At the GFN1-xTB (tight binding) level, tetragonal B$_2$NP (P$\bar{4}$m2) (under 6 GPa) shows a volume of 8.7 Å³/atom.
At the r2SCAN+D3(BJ)-ATM level, rhombohedral Zn$_2$ScAl$_3$O$_8$ (R$\bar{3}$m) shows a volume of 9.9 Å³/atom.